Simulation summary

Si(GeH3)3-GeH3 + H2O2 reaction in water (Si–Ge bond oxidation, cluster model of SiGe), 3 additional explicit water molecules, 1 M etchant, stepwise oxidation by LC-ωPBE-D3(BJ)/SMD//B3LYP-D4 (remark: this method missed its lab check) → complexation free energy at 25 °C (reactant complex minus separated reactants) 29.3 kJ/mol, free energy of TS1 with respect to the isolated reactants at 25 °C (Si–O formation with 2 H transfers) 117.6 kJ/mol, Gibbs free energy of the intermediate (adduct) relative to the separated reactants at 25 °C 118.5 kJ/mol, G_rel of TS2 (Ge–O formation, Si–Ge and O–O scission, 25 °C, zero at isolated reactants) 156.5 kJ/mol, G(product complex) − G(separated reactants) at 25 °C -375.2 kJ/mol
tetragonal moly disilicide, Sn atom occupying a Mo lattice site (Sn_{Mo}) by r2SCAN (remark: not checked against measurements) → defect relaxation volume 12.4 Å³, slope of the defect formation energy versus biaxial strain in the (001) plane (tensile positive) -401 meV/%, strain derivative of the defect formation energy under uniaxial tension along [100] -153 meV/%
amorphous form of HfF4, reaction Hf* + 4 F* + 2 HCOOH(g) → Hf vacancy + HfF2(HCOO)2(g) + 2 HF(g) at a top Hf atom (originally bonded to 6 F), surface area of 1.39 nm² per cell by rev-vdW-DF2//r2SCAN+rVV10 (remark: r2SCAN+rVV10 missed its lab check on which materials etch; one site of one small amorphous model) → energy of the overall reaction per atom removed 2.67 eV
reduced-density amorphous InGaZnO4 (ρ = 5.24 g cm⁻³), O atom (bonded to 4 Zn; 3.15 Å from the defect) at interstitial H (charge -1; as H on metal; nearest metals In at 1.8 Å, Zn at 2.7 Å, Zn at 2.7 Å, Ga at 2.9 Å and Ga at 3.3 Å) by HSE06 on r2SCAN geometries (remark: such values missed their lab check; a learned potential made the glass; usually not the lowest form at this charge) → ¹⁷O quadrupole coupling constant (C_Q) 1.24 MHz
amorphous BN with sp² bonding, reaction B-N + H2 → B-H + H-N of one molecule with one B-N bond, single typical site: bond length 1.45 Å, B under attack with 3 N neighbors, departing N with 3 B neighbors and angles to the bond of 116° and 130° by transition-state theory on r2SCAN+rVV10 (remark: not checked against measurements; the glass is a bond-switching model; the attacked bond doesn't fully break; no tunnelling or back reaction) → log10 of the pre-exponential factor in s⁻¹ at 900 °C, including the zero-point contribution 12.5
Pb2ZrTiO6 (lead zirconate titanate 50/50) (R3m, No. 160), interstitial Zn atom (Zn_{i}) by HSE06 (remark: a lower state may be missing; the host's gap is unsure; this method missed its lab check) → charge-state transition level (2+/+) referenced to the VBM 3.15 eV, charge-state transition level (2+/+) under the CBM 0.78 eV, charge-state transition level (+/0) referenced to the VBM 3.74 eV, charge-state transition level (+/0) under the CBM 0.19 eV
step from Pt(CH2CHCH2)* + H* to Pt* + CH3CHCH2* on the PtSi(011) slab terminated by silicon (axes chosen so that c > a > b) by harmonic transition-state theory on r2SCAN+rVV10//rev-vdW-DF2 (remark: the same calculation in rev-vdW-DF2 missed its lab check on barriers; the saddle is mainly another motion than the bond's breaking) → log10 of the forward rate constant in s⁻¹ at 200 °C, per site at unit coverages -5.7, log10 of the forward rate constant in s⁻¹ at 300 °C, per site at unit coverages -2.4, log10 of the forward rate constant in s⁻¹ at 400 °C, per site at unit coverages -0.1, log10 of the backward rate constant in site⁻¹ s⁻¹ at 300 °C and unit coverages 3.1
excess Li atom in non-crystalline Al3O3N, charge state +1, averaged over cells by PBEsol on r2SCAN geometries (remark: not checked against measurements; a learned potential made the glass) → overall barrier to travel 10 Å from the most stable position 2.05 eV
free pair of neutral helium and strontium atoms, lowest electronic state found, unrestricted calculation by scalar-relativistic r2SCAN → net number of unpaired electrons at 0.07 Å 4, net number of unpaired electrons at 0.1 Å 4, net number of unpaired electrons at 0.125 Å 2, net number of unpaired electrons at 0.15 Å 2, net number of unpaired electrons at 0.2 Å 2, net number of unpaired electrons at 0.25 Å 2
free pair of neutral fluorine and osmium atoms, lowest state found, E(AB) − E(A) − E(B) by scalar-relativistic PBE0 (remark: not checked against measurements) → interatomic potential at 0.2 Å 10632.6 eV, interatomic potential at 0.25 Å 6544.9 eV, interatomic potential at 0.3 Å 4216.9 eV, interatomic potential at 0.35 Å 2802.8 eV, interatomic potential at 0.4 Å 1935.5 eV, interatomic potential at 0.45 Å 1378.6 eV
8.9°[111] (0 1 -1)/(1 5 -6) ATGB in fcc Ir by RPBE (remark: not checked against measurements) → excess energy of the grain boundary per unit area 1.29 J/m^2
F-substituted hydroxylated hexagonal La2O3(0001) (rearranged OH termination, 2.5 OH replaced per nm²), surface area of 1.20 nm² per cell by HSE06//r2SCAN+rVV10 → vacuum level shift relative to the unmodified surface, referenced to the electrostatic potential deep in the slab -0.09 eV
ZnLi2Si (P63/mmc, No. 194), structure optimized with r2SCAN by PBEsol → Fermi velocity averaged over the Fermi surface 7.99 ×10⁵ m/s
gaseous WOF4⁺, doublet, cation of: tetrafluorooxotungsten by ωB97X-D3(BJ) → largest F–W–O bond angle 120 degrees
clean Si0.5Ge0.5(001)-2×1, band of the bend of SiH bonded to Ge and two Si (2 modes per cell) at the reacting site after the step AsH3(g) → AsH2* + H* (at the two atoms of one dimer (bare Si and bare Si)), 2.5 nm² cell by PBEsol (remark: the product may have lower forms) → intensity-weighted centroid of the harmonic frequencies 582 cm-1
clean Cu(111), Si atom (bonded to 3 H, and to 3 Cu of the surface) of intact adsorbed SiH3, coverage = 1.14/nm2 by PBEsol ΔSCF on r2SCAN+rVV10 geometries (remark: not checked against measurements) → EB(Si 2p3/2) + Φ(adsorbate-free surface) − EB(Si 2p3/2 of Si bonded to 4 H in gas-phase SiH4) -2.54 eV
formation of [PtCl4(H2O)2] and H2O from [PtCl3(OH)(H2O)2], Cl⁻ and H⁺ in aqueous solution by ωB97M-V/SMD//B3LYP-D4 with 12 explicit outer waters plus a DLPNO-CCSD(T) correction found without them (remark: not checked against measurements, and ωB97M-V/SMD's mean absolute error on binding constants is 1.8 log units) → log K value for the reaction at 25 °C 6.0
reaction Cu(cyclo[CCH2CH2CHCHCH2CH2CH])* → Cu* + cyclo[CCH2CH2CHCHCH2CH2CH]* on Al-terminated θ-CuAl2(001) by harmonic transition-state theory on r2SCAN+rVV10//rev-vdW-DF2 (remark: the same calculation in rev-vdW-DF2 missed its lab check on barriers; the surface itself rearranges; the saddle has no imaginary mode on a rigid slab) → log₁₀ of the forward rate constant kf (s⁻¹) at 200 °C 5.9, log₁₀ of the forward rate constant kf (s⁻¹) at 300 °C 7.2, log₁₀ of the forward rate constant kf (s⁻¹) at 400 °C 8.0, log10 of the backward rate constant in site⁻¹ s⁻¹ at 300 °C and unit coverages 6.7
solid Cu(C13H25N2)(C8H18Si2) (C13H25N2 has SMILES CC(=CC(C)=NCC(C)C)[N-]CC(C)C, C8H18Si2 has SMILES C[Si](C)(C)C#C[Si](C)(C)C), P-1 phase, molecular solid, 2 formula units in each primitive cell by PBE0-D4//rev-vdW-DF2 (remark: the same calculation in rev-vdW-DF2 missed its lab check on differences between like compounds) → static sublimation energy without vibrational contributions 124.3 kJ/mol, molar sublimation enthalpy Δ_subH_m(298 K) 120.7 kJ/mol, DFT-D4 dispersion term in the electronic sublimation energy 147.2 kJ/mol
the gas-phase dissociation GaH2(NEt2) → GaH2 + NEt2 by CCSD(T)//ωB97X-D3(BJ) (remark: not checked against measurements) → D_0 3.54 eV
fluorosilicate glass (SiOF) with 7% F (modelled as Si36F8O68), one NH3 molecule, at one cell's bottleneck, centred 2.37 Å from the nearest atom of the undisturbed glass, closest contact H to F 1.89 Å, at the transition state by r2SCAN+rVV10 (remark: the glass is a bond-switching model) → maximum guest harmonic frequency in the frozen-host approximation 3640 cm-1, harmonic vibrational frequency of the guest's 2nd highest mode with the glass atoms frozen 3610 cm-1, 3rd highest harmonic vibrational wavenumber of the guest in the rigid glass 3490 cm-1, guest harm. vib. freq. (4th highest, glass fixed) 1650 cm-1, guest harm. vib. freq. (5th highest, glass fixed) 1630 cm-1, guest harm. vib. freq. (6th highest, glass fixed) 1030 cm-1
reaction (Cp)* → CHCHCHCHCH* on Si-terminated CoSi2(111) by RPBE//rev-vdW-DF2 (remark: not checked against measurements) → energy of reaction with all species adsorbed separately 0.03 eV
gas-phase dissociative ionization e⁻ + Ru(C2Me2)(CO)3 → Ru(C2Me2)(CO)2 + CO⁺ + 2 e⁻, C2Me2: 2-butyne by B2GP-PLYP-D3(BJ)//ωB97X-D3(BJ) (remark: not checked against measurements) → thermochemical reaction threshold ΔE(0 K) 15.58 eV
alpha-quartz SiO2 (P3221), interstitial B, with the pure elements as reservoirs by rev-vdW-DF2 with HSE06 band edges (remark: a lower state may be missing; not checked against measurements) → formation energy ΔEf with the Fermi level at the center of the bandgap 3.32 eV, ground-state defect charge for EF − EV = Eg/2 1 e
GaAs (gallium(III) arsenide) (F-43m, No. 216), under uniaxial compression along [110], all other stress components relaxed by PBEsol (remark: past the first instability in r2SCAN) → compressive Cauchy stress at a compressive strain of 15.5% 20.6 GPa, compressive Cauchy stress at a compressive strain of 16% 20.6 GPa, compressive Cauchy stress at a compressive strain of 16.5% 20.4 GPa, compressive Cauchy stress at a compressive strain of 17% 19.5 GPa, compressive Cauchy stress at a compressive strain of 18% 15.1 GPa
MoCl5 adsorbed on Mo(110) precovered with 14.3 Zn per nm², 1.12 nm² cell by r2SCAN+rVV10//rev-vdW-DF2 (remark: the same calculation in rev-vdW-DF2 missed its lab check on clean surfaces; an adsorbed state may be short-lived; it may split as it lands) → ΔE_ads relative to the clean surface (positive = weaker adsorption) 3.10 eV
ordered Hf0.5Zr0.5O2 (P-1, No. 2), Cu atom occupying a Hf lattice site (Cu_{Hf}), chemically ordered alloy by G0W0@r2SCAN + r2SCAN relaxation energies (remark: less sure for a partly filled d or f shell; the host's gap may be too narrow; not converged with the cell's size; not checked against measurements) → charge-state transition level (2-/3-) referenced to the VBM 4.74 eV
Ga dangling bond (backed by three N) with added F near the interface of SiO2 on the polar faces of Al0.25Ga0.75N, in Al0.25Ga0.75N, 0.6 Å from the metal-polar Al0.25Ga0.75N(0001)/SiO2 interface (no. 1) by HSE06 (remark: one site in one model; shallow levels aren't counted; a lower structure may be missing; the passivant also bonds to other atoms) → stable charge from the valence band maximum to the conduction band minimum of Al0.25Ga0.75N 0.00 e
Al-doped InGaZnO4 (R3m, 25% of Zn sites substituted, 3.1×10²¹ cm⁻³), crystalline, Ga and Zn in distinct layers, ordered neutral dopants, lattice constants fixed at pristine r2SCAN values, SOC neglected by r2SCAN (remark: not checked against measurements) → EF − E_CBM 1.957 eV
CH2 on unpassivated, bare Rh(111), molecularly adsorbed at 1.01 per nm² by RPBE (remark: the same calculation in r2SCAN+rVV10 missed its lab check; at best metastable, as a reacted form is lower in r2SCAN+rVV10) → E_ads (negative for stable adsorption) -3.81 eV
loss of Cl⁻ from SnCl2I2 on gas-phase electron attachment to leave neutral SnClI2 by B2GP-PLYP-D3(BJ)//ωB97X-D3(BJ) (remark: not checked against measurements) → thermochemical reaction threshold ΔE(0 K) -0.14 eV
3C-gallium(III) phosphide, interstitial O atom (O_{i}), with 1 × 10²⁰ cm⁻³ of charge-neutral defects by r2SCAN + T-matrix and Boltzmann transport (remark: this method missed its lab check; rough, as an atom is too loosely held to be harmonic) → ⟨τph-def⁻¹⟩ at 0.5 THz (IFC perturbation only) 0.0023 ns⁻¹, ⟨τph-def⁻¹⟩ at 1 THz (IFC perturbation only) 0.11 ns⁻¹, ⟨τph-def⁻¹⟩ at 1.5 THz (IFC perturbation only) 88 ns⁻¹, ⟨τph-def⁻¹⟩ at 2 THz (IFC perturbation only) 9.2 ns⁻¹, ⟨τph-def⁻¹⟩ at 3 THz (IFC perturbation only) 41 ns⁻¹